compound, space group, case, theory, remark, surface energy [J m-2]
YPd2Si, "P6_3/mmc, hexagonal", "(10-10) facet, t_film = 3.7 Å", HISS, doubtful: it includes the strain energy of another functional's geometry, 1.73